When an adlayer of NiCp on Al-terminated Ni2Al3(10-11) (supercell area of 1.93 nm²) is calculated with r²SCAN+rVV10//rev-vdW-DF2 (remark: not checked against measurements; lies above a mixture of thinner and denser layers in rev-vdW-DF2), the mean formation energy per adsorbate (4.1 per nm², against Ni(s), CH4(g) and H2(g)) is 5.12 eV.